Calculated properties

formula, space group, case, theory, result
tetragonal Hf5Ru4Pd, P4/mmm, Mössbauer hyperfine parameters of 99Ru, r2SCAN, average isomer shift relative to Ru metal -0.06 mm/s
SrSnSe3, Pnma, -, r2SCAN+rVV10, VB1–VB2 splitting 0.00 eV
Sm3TlC, Pm-3m, -, r2SCAN, R(450 nm) 54 %; R(550 nm) 47 %; R(633 nm) 48 %; R(650 nm) 48 %
C5H6O4, P-1, -, r2SCAN+rVV10 shifted to the HSE06 gap, "n(589 nm) at 54° from the a axis 1.55; refractive index n at 6° from [010] (λ = 589 nm) 1.63; refractive index (589 nm, 32° from c) 1.87"
tetragonal ordered Zn7Ga0.5Al0.5, P4/mmm, -, r2SCAN, interband contribution to ε_2 at 0.5 eV 133; interband contribution to ε_2 at 0.75 eV 37; interband contribution to ε_2 at 1 eV 16; interband contribution to ε_2 at 1.25 eV 8.4; interband contribution to ε_2 at 1.5 eV 5.2; interband contribution to ε_2 at 2 eV 2.9
tetragonal Sb2O(SO4)2, P4_12_12, -, r2SCAN, antimony 5s occupation number per atom 1.7; centroid of the occupied Sb 5s PDOS (E_VBM = 0) -5.39 eV; antimony 5p occupation number per atom 1.4; centroid of the occupied Sb 5p PDOS (E_VBM = 0) -3.95 eV; sulfur 3p occupation number per atom 1.2; centroid of the occupied S 3p PDOS (E_VBM = 0) -6.43 eV
CuScTe2, P-421m, -, r2SCAN+rVV10, tellurium 5p occupation number per atom 4.7; centroid of the occupied Te 5p PDOS (E_VBM = 0) -3.21 eV
orthorhombic FeSc2PuO8, Cmmm, -, r2SCAN+U, E_hull 66 meV atom⁻¹; density 5.92 g/cm³; formation energy per atom including spin-orbit coupling -2.907 eV/atom